Calculated properties

Calculations on Al₃Ga₂InN₆ (space group P3m1, trigonal) (-1% uniaxial strain parallel to [0001]) with PET-OMat-S (machine-learned potential) yield a strain energy of 1.162 meV atom⁻¹ and a stress along the uniaxial loading direction (positive for tension) of -3.067 GPa.